{"formula": "CoZnGa2", "sg": "I4/mmm", "case": "no spin", "xc": "r²SCAN+rVV10", "E_form [eV/atom]": -0.01}
{"formula": "NaLi2Al3(N3)3N3", "sg": "Pmn21", "xc": "r²SCAN+rVV10", "volume per atom [Å³ per atom]": 10.9}
{"formula": "Nd2Bi", "sg": "I4/mmm", "xc": "r²SCAN+rVV10", "maximum directional plasma frequency ω_p,max [eV]": 3.26, "plasma frequency anisotropy (ω_p,max − ω_p,min) [eV]": 1.35}
{"formula": "InSi2P", "sg": "P21/m", "xc": "r²SCAN+rVV10", "min. optical phonon freq. (Γ point) [cm-1]": 49, "top of the phonon spectrum at Γ with the LO–TO correction applied [cm-1]": 495, "Pekar factor 1/ε_∞ − 1/ε_0": 0.0102}
{"formula": "K2CuVSe2S2", "sg": "C2/c", "case": "temperature: 300", "xc": "r2SCAN", "κ_L along the highest-κ direction at 300 K (r2SCAN, BTE) [W/mK]": 0.94, "isotopically pure average lattice thermal conductivity at 300 K (r2SCAN, BTE) [W/mK]": 0.58, "fractional four-phonon contribution to the inverse lifetime of heat-carrying phonons at 300 K from Boltzmann transport theory at the r2SCAN level [%]": 21.4, "thermal-conductivity-weighted median phonon mean free path at 300 K from r2SCAN BTE calculations [nm]": 6.8, "r2SCAN phonon thermal conductivity in the a direction at 300 K from Boltzmann transport theory [W/mK]": 0.94, "lattice thermal cond. κ_latt ∥ b (T = 300 K, r2SCAN, Boltzmann eq.) [W/mK]": 0.34}
{"formula": "Na2Sn2Br3Cl3", "sg": "R3", "case": "(01-12) slab, another cut", "xc": "r²SCAN+rVV10", "surface formation energy [J m-2]": 0.25}
{"formula": "Hf2ON2", "sg": "P-3c1", "case": "(01-11) slab", "xc": "r2SCAN", "surface formation energy [J m-2]": 1.86}
{"formula": "AgHg2AlTe4", "sg": "Pc", "case": "temperature: 300, bands: hse06, carriers: electrons, doping: 19", "xc": "strained cells' stresses (r²SCAN+rVV10)", "longitudinal modulus used as AMSET input [GPa]": 65}
{"formula": "AsOCl", "sg": "P212121", "case": "(201) surface", "xc": "r²SCAN+rVV10", "surface formation energy [J m-2]": 0.16}
{"formula": "Mg3V2O8", "sg": "R-3m", "case": "temperature: 300", "xc": "r2SCAN", "κ_L along c at 300 K (r2SCAN-BTE) [W/mK]": 10.29, "κ_L(isotopically pure)/κ_L(natural) − 1 (r2SCAN, 300 K) [%]": 0.8}
{"formula": "Mg4RhPd", "sg": "P4/mmm", "xc": "r2SCAN", "ρ(300 K) for 8 nm × 8 nm wire (r2SCAN, SOC-corrected where applicable) [μΩ-cm]": 21.3, "electron mean free time in the Drude model at 300 K [fs]": 21.5, "phonon-limited resistivity at 77 K from the Ziman formula (r2SCAN, including any spin-orbit correction) [μΩ-cm]": 1.17, "r2SCAN plasma frequency [eV]": 5.70, "phonon-limited TCR at 300 K (r2SCAN, including any SOC correction) [% per K]": 0.365, "maximum-to-minimum directional resistivity ratio from r2SCAN with any spin-orbit coupling correction": 1.29}
{"formula": "CsRb5BaSi8O20", "sg": "Pc", "xc": "r2SCAN", "crystallographic density D_x [g/cc]": 3.59, "energy relative to competing phases [meV per atom]": 46, "atomisation energy per atom [eV/atom]": 5.66}
{"formula": "K2Na5F", "sg": "P-3m1", "case": "(01-11) slab", "xc": "r2SCAN", "workfunction [eV]": 2.49}
{"formula": "ScAl2V8(BO3)11", "sg": "R32", "xc": "HSE06", "computed VBM–CBM gap [eV]": 2.99}
{"formula": "PdF2", "sg": "Pa-3", "xc": "r²SCAN with the gap of HSE06, with independent particles", "k_film(193 nm)": 0.08, "index of refraction of the film at 193 nm": 1.84}
{"formula": "MnTiO3", "sg": "Pnma", "xc": "r²SCAN+U with independent particles and r²SCAN+U's gap, where absorption reaches 1 per μm", "remark": "by direct transitions alone, 0.12 eV above the indirect gap", "threshold energy hν for an absorption coefficient of 1 per micron [eV]": 2.14}
{"formula": "MgPt2Al4", "sg": "R-3m", "xc": "PBEsol", "E_form [eV/atom]": -0.76}
{"formula": "NiV2O6", "sg": "C2/m", "case": "(10-1) slab", "xc": "r2SCAN", "surface formation energy [J m-2]": 0.60}
{"formula": "Mo2CuIn8", "sg": "P4/mmm", "case": "spin-orbit: if heavy", "xc": "r2SCAN", "logarithmic moment ω_log of the Eliashberg spectral function at the r2SCAN level, after any spin-orbit correction [meV]": 13.2, "λ⟨ω²⟩ (r2SCAN, with any SOC correction) [meV²]": 68}
{"formula": "MgCrP2O7", "sg": "P-1", "xc": "r²SCAN+U", "remark": "the crystal is unstable", "negative of the reaction energy with ice [eV per molecule]": 0.49}
{"formula": "CaYAl6", "sg": "P4/mmm", "xc": "anisotropic Eliashberg theory in r²SCAN", "T_c (anisotropic Eliashberg, r2SCAN) [K]": 0.1}
{"formula": "KLa2Ga3GeAs4O2", "sg": "P21/m", "xc": "HSE06", "E_form [eV/atom]": -1.36}
{"formula": "BaSr2SbN", "sg": "P63/mmc", "xc": "r2SCAN", "bulk elastic modulus [GPa]": 42}
{"formula": "AlGe2P", "sg": "R3m", "xc": "r2SCAN", "net spin moment [μB per atom]": 0.00}
{"formula": "Sc2O3", "sg": "Amm2", "xc": "DD-r²SCANH", "DD-r²SCANH direct–fundamental gap difference E_g,dir − E_g [eV]": 0.00}
{"formula": "Sc5SbTe5", "sg": "C2/m", "case": "(101) slab", "xc": "r²SCAN+rVV10", "surface formation energy [J m-2]": 0.57}
{"formula": "ScHfB4", "sg": "P6/mmm", "xc": "r2SCAN", "bulk elastic modulus [GPa]": 224}
{"formula": "CuFeSe2", "sg": "P-4m2", "case": "temperature: 300", "xc": "Boltzmann equation in r²SCAN", "average relative linewidth ⟨Γ/ω⟩ at 300 K from the r2SCAN phonon Boltzmann equation [%]": 2.06, "r2SCAN BTE coherent share of κ_lat at 300 K [%]": 0.74}
{"formula": "NH4In8(PH4)I10", "sg": "P1", "xc": "r²SCAN+rVV10", "E_form [eV/atom]": -0.40}
{"formula": "Pb4HfSn2TeO13", "sg": "P21", "xc": "r2SCAN", "E_form [eV/atom]": -1.83}
{"formula": "LuYAsTe", "sg": "R3m", "xc": "r²SCAN+rVV10", "crystallographic density D_x [g/cc]": 7.54, "energy relative to competing phases [meV per atom]": 20, "atomisation energy per atom [eV/atom]": 5.31, "DOS(E_F) [per eV per atom]": 0.36}
{"formula": "CaPbSe2", "sg": "I41/amd", "xc": "HSE06 with spin-orbit coupling where it matters, averaged at 300 K", "average hole effective mass (HSE06) [mₑ]": 0.22}